Computed values

- Mn2AlO2F3 in P21: r²SCAN+U cell volume per atom 12.0 Å3/atom
- MnRuGa6 in Cmmm, double counting: fixed, kelvin: 600: PBEsol+DMFT at 600 K with a fixed double counting magnetic-ion contribution to the states at the poorer edge of the DMFT gap (0 if there is no gap or a wide band sets it) 0.00 %